Calculated properties

hybrid DFT (HSE06) predicts that a (110)-oriented surface of Ag2GeS2Se (space group No. 36) (6.0 Å film) has an ionization potential of 6.43 eV.

DFT (PBEsol) predicts that a Zn-on-Pt substitution in Cu3Au-type Pt3V (1 in 24) has a substitution energy of 0.07 eV.

hybrid DFT (HSE06) gives K2Li2O4Rh (space group No. 12) (remark: doubtful) a calculated widest gap near the Fermi level of 1.163 eV.

BEEF-vdW predicts that a (101)-oriented surface of Ag4CoSc5 (space group No. 123) (9.6 Å film) has a work function of 3.69 eV.

DFT (r2SCAN) predicts that CMo4N4Ta (space group No. 156) has a density of states within about 0.4 eV of the Fermi level of 0.396 states/eV per atom.

rev-vdW-DF2 predicts that a neutral N vacancy (next to 4 Hf and 2 Mg) in Hf3MgN4 (space group No. 221) (32-atom cell) has a density of states within about 0.4 eV of the Fermi level of 0.187 states/eV per atom.

HSE12s gives the (001) surface of Ti3W (space group Cmcm) (8.8 Å film) a work function of 4.30 eV.

BEEF-vdW predicts that a (11-20)-oriented surface of CuGa2LaPt4 (space group No. 166) (6.4 Å film) has a work function of 4.56 eV.

PBE0 gives In3TiGa5Sb9 (space group P1) (close pair) a calculated widest gap near the Fermi level of 1.501 eV, a calculated gap between filled and empty levels of 1.501 eV, a net spin moment of the cell of 2 μB and a largest spin moment on one atom of 0.988 μB.

hybrid DFT (HSE06) gives a Ga-on-Cd substitution (site 1 of 5) in Cd5HgS3Se3 (space group No. 8) (1 in 15) a calculated widest gap near the Fermi level of 1.320 eV and a calculated gap between filled and empty levels of 0.000 eV.

MVS gives Hf substituting for Ta in Ba3MgTa2O9 (space group P-3m1) (1 in 6) a net spin moment of the cell of 0.998 μB and a largest spin moment on one atom of 0.110 μB.

MACE-MPA-0 (machine-learned potential) gives Fe3CoB2 (space group Fmm2) a shear modulus (Hill average) of 152.2 GPa, a Young's modulus (Hill average) of 374.9 GPa, a highest zone-centre vibration of the computed cell of 526.9 cm⁻¹, an energy of mixing from Fe2B and Co2B in the I4/mcm structure of -12.68 meV/atom, a Poisson's ratio (Hill average) of 0.232 and a longitudinal speed of sound in a polycrystal of 7.522 km/s.

DFT (PBEsol) predicts that Au8Sn (space group I4/mmm) has a lattice constant a of 8.807 Å, a lattice constant c of 4.083 Å, a density of 17.77 g/cm³, a mean distance to the nearest neighbour of 2.893 Å and a shortest distance between two atoms of 2.883 Å.

hybrid DFT (HSE06) predicts that a Li-on-Au substitution in AuBaCu (space group No. 187) (1 in 8) has a density of states within about 0.4 eV of the Fermi level of 0.351 states/eV per atom.

DFT (r2SCAN) gives Ag2Al9Cu4 (space group No. 5) a density of states within about 0.4 eV of the Fermi level of 0.298 states/eV per atom and an energy of mixing from Ag2Al3 and Cu2Al3 in the Immm structure of 19.80 meV/atom.

SOGGA gives Ag on a lattice site in bcc vanadium metal (1 in 54) a density of states within about 0.4 eV of the Fermi level of 1.534 states/eV per atom.

DFT (PBEsol) gives Fe6Ge2Si (space group No. 189) a bulk modulus of 195 GPa.

DFT (r2SCAN) gives the (100) surface of Rb2KOCl (space group Cmcm) (8.2 Å film) a surface energy of 0.34 J/m².

PET-MAD-S 1.6 (machine-learned potential) predicts that a (100)-oriented surface of ordered Cd0.5Hg0.5S (space group No. 33) (7.2 Å film) has a surface energy of 0.30 J/m².

rMS-RPBEl gives LuPdSn (space group No. 157) a density of states within about 0.4 eV of the Fermi level of 0.381 states/eV per atom.

AM05 predicts that Co3Ni6Pd (space group No. 11) has a density of states within about 0.4 eV of the Fermi level of 1.241 states/eV per atom, a spin polarisation near the Fermi level of -63.81 % and a largest spin moment on one atom of 1.714 μB.

DFT (r2SCAN) gives a (10-10)-oriented surface of Ba3Bi2Na3P (space group No. 189) (21.7 Å film) a calculated band gap of 0.62 eV.

DFT (LDA) predicts that a neutral Yb vacancy in YbPt2 (space group Fd-3m) (24-atom cell, Yb-rich) has a formation energy of 3.20 eV.

rVV10 predicts that a two-dimensional structure of HfMoSe8Sn2 (space group No. 12) (2 layers) (remark: not the ground state; doubtful: the cells may differ in a second way, such as a distortion that only some of them made, so their differences needn't come from the stated change) has a net magnetic moment of 0.05 μB per atom.

hybrid DFT (HSE06) gives Ir substituting for Sr (6-fold site) in Sr3SiO5 (space group P4/ncc) (1 in 12) (remark: doubtful: differences from other cells or methods may come from unequal k-meshes, smearings or other settings) a largest spin moment on one atom of 0.655 μB.

hybrid DFT (HSE06) gives a (100)-oriented surface of HgMgS3Zn (space group No. 44) (7.9 Å film) an ionization potential of 6.40 eV.

hybrid DFT (HSE06) gives a (100)-oriented surface of Ag2AuSn (space group No. 119) (6.5 Å film) (remark: doubtful: it includes the strain energy of another functional's geometry) a surface energy of 0.74 J/m².

rev-vdW-DF2 gives the (11-20) surface of In2Ga2N3As (space group R3m) (3.5 Å film) an electron affinity of 4.03 eV.

hybrid DFT (HSE06) predicts that a Zn-on-Ga substitution in a sheet of GaIn3SSe3 (1 in 4) (remark: doubtful) has an ionization potential of 6.25 eV.

DFT (r2SCAN) predicts that a neutral Cd vacancy (site 3 of 4) in Cd4Mg2SeTe5 (space group No. 25) (24-atom cell) (remark: doubtful: the moment doesn't fit the electron count, so bands are partly filled on this k-mesh) has a net spin moment of the cell of 1.216 μB and a largest spin moment on one atom of 0.276 μB.

PET-OMat-S (machine-learned potential) gives Ga4Ir2Sr3 (space group No. 12) a bulk modulus of 47 GPa.

DFT (r2SCAN) predicts that CaCd3O2S2 (space group No. 25) has a mean electron effective mass of 0.18 electron masses.